* ZrNCl (space group R-3m), 2D sheet, layer count 3: LDA VBM depth below vacuum 6.80 eV
* Mg3ZnSe4 (space group R-3m), neutral Mg vacancy (site 1 of 2), 32-atom cell, from the pure elements: GGA-PBEsol E_f 3.87 eV
* Zr2CN(11-20) slab (space group R-3m), 6.5 Å thick: GGA-PBE electron work function 3.25 eV
* CoRhCu2Al8 (space group P422): PET-OMat-S (machine-learned potential) Voigt–Reuss–Hill shear modulus 14.42 GPa, modulus of elasticity (Hill average) 41.21 GPa, maximum zone-centre vibrational frequency of the computational cell 342.8 cm^-1, E_mix (ref. RhCuAl4 and CoCuAl4, both I422) 0.027 meV atom⁻¹
* Cd3TeO6 (space group P21/c), N substituting for O (site 2 of 3), dopant: N, 4.17%: HSE06@PBE calculated widest DOS gap near the Fermi level E_F 1.653 eV, calculated energy separation between the highest filled and lowest empty states 1.653 eV, total spin moment per cell 1 μB, largest local spin magnetic moment μ_spin 0.266 μB
* ordered InSe0.5Te0.5, 2D sheet: HSE calculated E_g 1.88 eV
* HfWO4(0 1 0) slab (space group Cmmm), 3.5 Å thick: r²SCAN near-Fermi-level density of states (DOS, window half-width ≈ 0.2 eV) 0.392 states/eV per atom
* WGeSi (space group I4mm), (110) surface, 4.6 Å film: PET-MAD-S 1.6 (machine-learned potential) surface energy γ 1.91 J/m^2
* ordered LiZnAs0.25P0.75 (space group P-43m): GGA-PBE v_L (polycrystal) 5.679 km s⁻¹, transverse acoustic velocity v_T in polycrystalline form 3.518 km s⁻¹, θ_D^el 455.8 K
* cubic AlP(1 1 0) slab, 5.8 Å thick: PBEsol+D3(BJ) VBM depth below vacuum 5.76 eV
* NaC (space group Immm): GGA-PBEsol mean clamped-ion dielectric constant 2.670, direction-averaged n(0) 1.634
* RuPdSi4(11-20) slab (space group R-3m), 6.1 Å thick: GGA-PBE near-Fermi-level density of states (DOS, window half-width ≈ 0.2 eV) 0.450 states/eV per atom
* ordered Sn0.5Ge0.5S0.5Se0.5 (space group Pmc21), 2D sheet, layer count 2: rev-vdW-DF2 nearest-neighbor distance averaged over all atoms 2.562 Å, height difference Δz between the highest and lowest atoms 8.296 Å, average spacing between adjacent layers 5.460 Å
* Ga3AlAs3Sb (space group Pm), neutral Sb-on-Ga antisite (next to 4 As), 32-atom cell, from the pure elements: PET-MAD-S 1.6+D3(BJ) (machine-learned potential) E_f 2.28 eV
* β-Si3N4 (space group P63/m), (0001) surface, 5.9 Å film: MS2 conduction band minimum below the vacuum level 3.70 eV; vs measured: Si3N4 (amorphous): electron affinity = 2.1 eV
* β-Sn (space group I41/amd), (110) surface, 8.4 Å film: LDA surface energy γ 0.72 J/m^2; vs measured: Sn (I41/amd): mean surface energy = 0.685 J/m² (at the melting point)
* In3PAsSb(1 0 0) slab (space group Imm2), 6.5 Å thick: LAK conduction band minimum below the vacuum level 4.38 eV
* ordered Ge0.2Si0.8(0 0 1) slab (space group C2/m), H-passivated thin film, t = 8.3 Å: HSE06@PBE calculated E_g 2.18 eV; vs measured: Ge0.2Si0.8 (alloy, amorphous): optical gap = 1.62 eV (film, hydrogenated (a-Si1-xGex:H), glow discharge)
* PbTe (space group P63/mmc), (010) surface, 15.5 Å film: r²SCAN nearest-neighbor distance averaged over all atoms 3.151 Å, film thickness measured between the outermost atomic centers 14.33 Å, shortest interatomic distance 3.107 Å
* AlAs (space group Cmc21), neutral As vacancy, under -1% of biaxial strain in the (10-10) plane, 32-atom cell: GGA-PBE total spin moment per cell 1 μB, largest local spin magnetic moment μ_spin 0.230 μB
* ordered Na0.5Li0.5TaO3 (space group R3), Cd substituting for Li, 1/4 substitution: GGA-PBEsol (remark: doubtful) substitutional energy 3.34 eV
* Sr2HfZrO6 (space group I4/m): LDA lattice constant a 5.668 Å, c lattice constant 8.240 Å, density 6.787 g/cc, nearest-neighbor distance averaged over all atoms 2.156 Å, average distance d_avg from O to the 2 nearest atoms 2.062 Å
* RbTiPBr2 (space group P-6m2), (11-20) surface, 4.2 Å film: GGA-PBEsol VBM depth below vacuum 3.53 eV
* LaPd5 (space group P6/mmm): rSCAN near-Fermi-level density of states (DOS, window half-width ≈ 0.4 eV) 0.694 states/eV per atom
* RbCd4As3 (space group R-3m), Se substituting for As (8-fold site), 1/12 substitution: r²SCAN near-Fermi-level density of states (DOS, window half-width ≈ 0.4 eV) 0.093 states/eV per atom
* rutile SnO2 (space group P42/mnm), (100) surface, 7.3 Å film: r²SCAN conduction band minimum below the vacuum level 6.19 eV; vs measured: SnO2 (P42/mnm): electron affinity = 4.8 eV
* FeCo4 (space group Immm), (001) surface, 6.3 Å film: MEAM (force field) surface energy γ 2.06 J/m^2
* chalcopyrite CuAlSe2 (space group I-42d), (110) surface, 4.0 Å film: r2SCAN+D3(BJ)-ATM calculated minimum direct band gap 2.945 eV; vs measured: bulk CuAlSe2 (I-42d): band gap = 2.67 eV (direct)
* ordered W0.75Mo0.25S2 (space group P-6m2), As substituting for S (site 1 of 4), 1/24 substitution: rVV10 (remark: doubtful) total spin moment per cell 0.213 μB, largest local spin magnetic moment μ_spin 0.025 μB
* L12 Ag3Au (space group Pm-3m), (111) surface, 4.8 Å film: PW91 (remark: doubtful: it includes the strain energy of another functional's geometry) surface energy γ 0.72 J/m^2
* Ta2Si (space group Fm-3m), neutral vacancy on the Ta sublattice, 24-atom host supercell, Si-rich regime: r²SCAN (remark: doubtful: it includes the strain energy of another functional's geometry) E_f 1.10 eV
* Sc5InN6 (space group C2/m): GGA-PBE electron effective mass 0.32 m0